Simulation summary

## Ta2PtPd4 (C2/m, No. 12)
r2SCAN meta-GGA results
enthalpy of formation: -0.52 eV per atom

## Hf2Ta2C3N (Pmmm, No. 47), neutral C interstitial (C_{i}), 32-site supercell
r2SCAN+SOC results
density of states N(E) averaged over approximately E_F ± 0.4 eV: 0.212 states/eV per atom

## UAsSb (P4/nmm), neutral Sb vacancy, 24-atom cell
r2SCAN meta-GGA results
remark: doubtful
total spin moment m_s of the cell: 0.000 Bohr magnetons

## Al5P3As2 (C2, No. 5)
DFT-LDA results
theoretical min. direct gap: 1.781 eV

## Pt3Al (Pm-3m), Si substituting for Pt, 16.7% Si
DFT-LDA results
density of states N(E) averaged over approximately E_F ± 0.4 eV: 0.408 states/eV per atom

## (100) Sc3AsTe surface (P21/m, No. 11), 19.2-Å-thick slab
PET-OMat-S (machine-learned potential) results
surface formation energy: 0.73 J/m²

## MgCd2Zn3Te6 (Pm, No. 6), Ga substituting for Zn (Ga_{Zn}) (site 3 of 3), 1 out of 12
DD-r2SCANH results
remark: doubtful
total spin moment m_s of the cell: 1 Bohr magnetons

## Y2ZnIn (Fm-3m), (110) surface, 10.3 Å film
DFT-LDA results
theoretical band gap: 0.00 eV

## Ta8GeS15 (R3m, No. 160)
r2SCAN+rVV10 results
lattice parameter a: 6.625 angstrom
unit-cell edge length c: 36.23 angstrom

## Ge2HfTiO6 (R3m), (11-20) surface, 5.6 Å film
HISS results
theoretical min. direct gap: 4.312 eV

## Co5Pt6Cu (Cmmm, No. 65)
GGA-PBEsol results
lowest Γ-point phonon frequency excluding acoustic modes (imaginary reported as negative): 82.88 cm-1

## CaMnRhP2 (I-4m2, No. 119)
HSE06 hybrid DFT results
remark: doubtful: it includes the strain energy of another functional's geometry
enthalpy of formation: -0.64 eV per atom

## MgLaCu2, (10-10)-oriented film, ~8 Å thick, outermost Cu replaced by Ag
HSE06 hybrid DFT results
E_vac − E_F: 3.23 eV

## K2HgSnSe4 (I-42m, No. 121), Bi substituting for Hg (Bi_{Hg}), 1 out of 4
r2SCAN+D3(BJ) results
substitution energy: 0.97 eV

## Sc5Sb3S (P-31m, No. 162), N substituting for S (N_{S}), 1 out of 6
r2SCAN+SOC results
density of states N(E) averaged over approximately E_F ± 0.4 eV: 0.690 states/eV per atom

## CsFeS2O8 (P-3), N substituting for O (2-fold site), 4.17% N
PBEsol+DMFT results
remark: not the ground state
largest long-lived d-shell local moment in the paramagnetic state: 4.734 Bohr magnetons
largest instantaneous d-electron local moment: 4.758 Bohr magnetons

## WIr, (110) film, about 8 Å thick ({100} on the underlying cubic axes), with Pt for the outermost Ir
WC results
density of states N(E) averaged over approximately E_F ± 0.2 eV: 0.682 states/eV per atom

## BaSrNiMoO6 (F-43m, No. 216)
GGA-PBEsol results
magnetization M: 0.20 μB/atom

## Hf2STe3 (C2/m, No. 12), atomically thin sheet, layer count 1
HSE12 results
E_vac − E_VBM: 5.08 eV

## (110) Ba2Nb2O7 surface (C2/m, No. 12), 6.2-Å-thick slab
MACE-MPA-0 (machine-learned potential) results
surface formation energy: 0.50 J/m²

## CdHg2STe2 (Cm), Mg substituting for Cd, 1 in 6
M06-SX results
theoretical widest band gap in the vicinity of the Fermi level: 0.975 eV
theoretical electronic gap between occupied and empty levels: 0.975 eV

## (100) Au8Ag3 surface (C2/m, No. 12), 4.4-Å-thick slab
GGA-PBEsol results
surface formation energy: 1.25 J/m²

## Si7Ge2Sn5 (Cm, No. 8), neutral Si monovacancy (V_{Si}) (site 1 of 7), 42-site supercell
GGA-PBEsol results
remark: doubtful
total spin moment m_s of the cell: 0.418 Bohr magnetons
largest single-site spin moment (m_max): 0.037 Bohr magnetons

## ZnHg3Se4 (Cm, No. 8)
r2SCAN meta-GGA results
θ_D from the mean sound velocity: 161.3 K

## Pt3SSe2Te3 (Cm, No. 8), atomically thin sheet, layer count 1
r2SCAN+rVV10 results
energy of cleavage: 0.49 J/m²

## Tl3TaS3Se (R3m, No. 160), In substituting for Tl (In_{Tl}), 1 out of 12
HSE06 hybrid DFT results
lattice parameter a: 10.99 angstrom
unit-cell edge length c: 7.023 angstrom
ΔV_atom/V_atom: 0.311 %

## (10-10) ZrRhGa surface (P-62m, No. 189), 12.5-Å-thick slab
r2SCAN meta-GGA results
surface formation energy: 2.08 J/m²

## (100) InAl4PSb4 surface (I-4, No. 82), 14.4-Å-thick slab
r2SCAN meta-GGA results
E_vac − E_VBM: 5.13 eV

## V3Cr5 (P4/mmm), (110) surface, 6.1 Å film
r2SCAN+rVV10 results
surface formation energy: 3.73 J/m²

## BaPd2Au (R-3m, No. 166)
PET-OMat-S (machine-learned potential) results
lowest Γ-point phonon frequency excluding acoustic modes (imaginary reported as negative): 38.45 cm-1

## Co2AuCuN (P4/mmm, No. 123)
PBEsol+DMFT results
largest long-lived d-shell local moment in the paramagnetic state: 1.025 Bohr magnetons
largest instantaneous d-electron local moment: 1.625 Bohr magnetons
mass enhancement m*/m: 3.804

## Li8Be4Sn3Ge (P-43m, No. 215)
HSEsol results
remark: doubtful: it includes the strain energy of another functional's geometry
Li2BeSn–Li2BeGe mixing energy (F-43m endmembers as reference): 9.027 meV/atom